We ran rev-vdW-DF2//r2SCAN+rVV10 on the reaction Hf(NMe2)4 → C8H23HfN4* + H* (by C-H scission; Hf(NMe2)4 = tetrakis(dimethylamido)hafnium) at a full inhibitor layer of bis(dimethylamino)dimethylsilane (bound by SiMe2(NMe2)2 → SiC6H17N2* + ½ H2; 1.9 per nm²) on bare Ru(0001) (1.57 nm² cell) (remark: not checked against measurements; the inhibitors move aside, over an unknown barrier) and found that its transition-state energy (relative to the separated reactants) is 0.81 eV, its activation barrier (from the adsorbed state) is 1.39 eV, its shift of the transition-state energy by the inhibitor (inhibited less uninhibited surface, each at its best site) is 3.64 eV and its reaction energy (from the separated reactants to the adsorbed products) is 0.16 eV. We ran rev-vdW-DF2//r2SCAN+rVV10 on the reaction O-H* + HfCl4 → O-HfCl3* + HCl at a full inhibitor layer of ethanol (bound by EtOH + OH* → C2H5O* + H2O; 4.5 per nm²), less one molecule per cell, on monoclinic ZrO2(-111), hydroxylated (4.5 bridging OH per nm²) (supercell area of 1.33 nm²) (remark: not checked against measurements; from a constrained structure, not a true saddle; the true top may be higher) and found that its transition-state energy (relative to the separated reactants) is -1.74 eV, its activation barrier (from the adsorbed state) is 0.61 eV and its shift of the transition-state energy by the inhibitor (inhibited less uninhibited surface, each at its best site) is 0.21 eV. We ran optB88-vdW//r2SCAN+rVV10 on the reaction O-H* + WCl5 → O-WCl4* + HCl at a full inhibitor layer of bis(dimethylamino)dimethylsilane (bound by SiMe2(NMe2)2 + H* → SiC4H12N* + C2H7N; 1.8 per nm²) on a-Al2O3 (7.2 OH/nm²) (supercell area of 1.11 nm²) (remark: not checked against measurements; one patch of a glass that a learned potential made; the slab has a lower form; the top may be a constrained point on the way into the layer) and found that its transition-state energy (relative to the separated reactants) is -0.48 eV and its shift of the transition-state energy by the inhibitor (inhibited less uninhibited surface, each at its best site) is 0.92 eV. When the reaction O-H* + RuO4 → O-RuO3(OH)* at a full inhibitor layer of HCOOH (bound by HCOOH + OH* → CHO2* + H2O; 4.1 per nm²), less one molecule per cell, on a-SiO2 (4.1 OH/nm²) (supercell area of 1.45 nm²) is calculated with optB88-vdW//r2SCAN+rVV10 (remark: not checked against measurements; one patch of a glass that a learned potential made; the slab has a lower form), the transition-state energy (relative to the separated reactants) is 1.01 eV, the activation barrier (from the adsorbed state) is 1.76 eV, the shift of the transition-state energy by the inhibitor (inhibited less uninhibited surface, each at its best site) is 0.48 eV and the reaction energy (from the separated reactants to the adsorbed products) is 0.84 eV. We ran r2SCAN+rVV10 on the reaction N-H* + BCl3 → N-BCl2* + HCl on amorphous Si2N2O with 1.7 NH2, 3.4 OH and 3.4 NH per nm² (1.18 nm² cell) (remark: this method missed its lab check on barriers; its edge-sharing tetrahedra may be unusually reactive; one patch of a glass that a learned potential made; the slab has a lower form) and found that its transition-state energy (relative to the separated reactants) is -0.85 eV. When the reaction O-H* + Hf(NMe2)4 → O-Hf(NMe2)3* + HNMe2 (Hf(NMe2)4 = tetrakis(dimethylamido)hafnium) at a full inhibitor layer of (dimethylamino)trimethylsilane (bound by SiMe3(NMe2) + H* → SiC3H9* + C2H7N; 2.7 per nm²) on a-MoO3 with 4.1 OH/nm² (Mo native oxide model) (supercell area of 1.46 nm²) is calculated with HSE06-D3(BJ)//r2SCAN+rVV10 (remark: not checked against measurements; a surface atom is drawn up, over an unknown barrier; from a constrained structure, not a true saddle; its electronic state is in doubt; may be too low, as electrons probably enter the slab's coarsely sampled conduction band; one patch of a glass that a learned potential made; the top may be a constrained point on the way into the layer), the transition-state energy (relative to the separated reactants) is 0.18 eV. When the reaction O-H* + Hf(NMe2)4 → O-Hf(NMe2)3* + HNMe2 (Hf(NMe2)4 = tetrakis(dimethylamido)hafnium) at a full inhibitor layer of (dimethylamino)trimethylsilane (bound by SiMe3(NMe2) + H* → SiC3H9* + C2H7N; 2.5 per nm²) on a-HfO2 (6.7 OH/nm²) (supercell area of 1.19 nm²) is calculated with ωB97M-V//r2SCAN+rVV10 (remark: not checked against measurements; one patch of a glass that a learned potential made; the top may be a constrained point on the way into the layer), the transition-state energy (relative to the separated reactants) is 0.65 eV, the activation barrier (from the adsorbed state) is 1.75 eV and the shift of the transition-state energy by the inhibitor (inhibited less uninhibited surface, each at its best site) is 2.78 eV. When the reaction Ru(EtCp)2 → Ru(EtCp)* + EtCp* (Ru(EtCp)2 = bis(ethylcyclopentadienyl)ruthenium) at a full inhibitor layer of acetic acid (bound by AcOH → C2H3O* + O* + ½ H2; 3.9 per nm²) on bare Mo(110) (1.54 nm² cell) is calculated with r2SCAN+rVV10 (remark: not checked against measurements; from a constrained structure, not a true saddle; the top may be a constrained point on the way into the layer), the transition-state energy (relative to the separated reactants) is 1.63 eV and the shift of the transition-state energy by the inhibitor (inhibited less uninhibited surface, each at its best site) is 4.12 eV. We ran PBE0-D3(BJ) on r2SCAN+rVV10 geometries on the reaction Si-O + H2O → Si-OH + H-O of one molecule with one Si-O bond in organosilicate glass (SiCOH) with CH3/Si = 2/3 (Si27C18O45H54 model) (single 1.61 Å bond picked for low TS energy, attacked Si 4-fold coordinated by O, leaving O 2-fold coordinated by Si, bond angle at that O 133°) (remark: barely checked against measurements; the glass is a bond-switching model; probably about 0.2 eV too low, to judge by coupled cluster on molecules) and found that its transition-state energy (relative to the free gas and the empty glass) is 1.00 eV and its activation barrier (from the molecule's lowest state beside the bond) is 1.11 eV. When the reaction Si-O + NH3 → Si-NH2 + H-O of one molecule with one Si-O bond in organosilicate glass (SiCOH) with CH3/Si = 1 (Si22C22O33H66 model) (attack on Si bonded to 3 O and 1 C, cleaving one typical 1.63 Å bond to O that bridges 2 Si at 133°) is calculated with r2SCAN on r2SCAN+rVV10 geometries (remark: barely checked against measurements; the glass is a bond-switching model; probably about 0.2 eV too low, to judge by coupled cluster on molecules), the transition-state energy (relative to the free gas and the empty glass) is 1.76 eV and the activation barrier (from the molecule's lowest state beside the bond) is 1.71 eV. We ran r2SCAN+rVV10 on the reaction MoCl5 → MoCl5* (between the inhibitors) at a full inhibitor layer of acetylacetone (enol) (bound by Hacac → C5H7O2* + ½ H2; 2.7 per nm²) on clean Co(0001) (supercell area of 1.47 nm²) (remark: not checked against measurements; the inhibitors move aside, over an unknown barrier; the top may be a constrained point on the way into the layer) and found that its transition-state energy (relative to the separated reactants) is -0.45 eV. When the reaction SiH2Cl2(g) → SiHCl2* + H* (dissociative adsorption; SiHCl2 goes to the P atom and H to the Ge atom) at the two atoms of one dimer (bare Ge and bare P) on clean Ge(001)-2×1 (2.56 nm² cell) is calculated with HSE06-D3(BJ)//r2SCAN+rVV10 (remark: r2SCAN+rVV10 missed its lab check on barriers; its electronic state is in doubt), the transition-state energy (relative to the separated reactants) is -0.26 eV. When the reaction O-[C3H9Si]* + Ru(EtCp)2 → O-Ru(EtCp)* + [C3H9Si]EtCp (Ru(EtCp)2 = bis(ethylcyclopentadienyl)ruthenium) at a full inhibitor layer of (dimethylamino)trimethylsilane (bound by SiMe3(NMe2) + H* → SiC3H9* + C2H7N; 2.0 per nm²) on β-phase Si3N4(0001) covered by 6.0 OH and 6.0 NH per nm² (supercell area of 1.50 nm²) is calculated with rev-vdW-DF2//r2SCAN+rVV10 (remark: not checked against measurements; from a constrained structure, not a true saddle; the slab has a lower form), the transition-state energy (relative to the separated reactants) is 4.75 eV and the activation barrier (from the adsorbed state) is 5.31 eV. When the reaction Si-H + HF → Si-F + H2 of one molecule with one Si-H bond in a-SiN:H ([H] = 20 at.%, cell composition Si44N62H26) (attack at Si bearing 1 H and 3 N, leaving H attached to 1 Si, one 1.49 Å bond chosen as representative) is calculated with r2SCAN+rVV10 (remark: barely checked against measurements; the glass is a bond-switching model; probably about 0.2 eV too low, to judge by coupled cluster on molecules), the transition-state energy (relative to the free gas and the empty glass) is 1.37 eV and the activation barrier (from the molecule's lowest state beside the bond) is 1.91 eV. We ran rev-vdW-DF2//r2SCAN+rVV10 on the reaction MoCl5 → MoCl4* + Cl* at a full inhibitor layer of (dimethylamino)trimethylsilane (bound by SiMe3(NMe2) + H* → SiC3H9* + C2H7N; 2.5 per nm²), less one molecule per cell, on OH-terminated disordered RuO2 layer on Ru(0001) at 3.8 OH/nm², modelling native ruthenium oxide (supercell area of 1.57 nm²) (remark: not checked against measurements; its electronic state is in doubt; one patch of a glass that a learned potential made) and found that its transition-state energy (relative to the separated reactants) is -1.30 eV, its activation barrier (from the adsorbed state) is 0.24 eV, its shift of the transition-state energy by the inhibitor (inhibited less uninhibited surface, each at its best site) is 0.45 eV and its reaction energy (from the separated reactants to the adsorbed products) is -1.27 eV. When the reaction Hf(NEtMe)4 → C12H31HfN4* + H* (by C-H scission; Hf(NEtMe)4 = tetrakis(ethylmethylamido)hafnium) at a full inhibitor layer of 3-hexyne (bound by hexyne → C6H9* + ½ H2; 2.7 per nm²), less one molecule per cell, on bare Cu(111) (1.48 nm² cell) is calculated with r2SCAN+rVV10 (remark: not checked against measurements; the inhibitors move aside, over an unknown barrier), the transition-state energy (relative to the separated reactants) is 0.15 eV, the activation barrier (from the adsorbed state) is 1.23 eV and the shift of the transition-state energy by the inhibitor (inhibited less uninhibited surface, each at its best site) is 1.47 eV.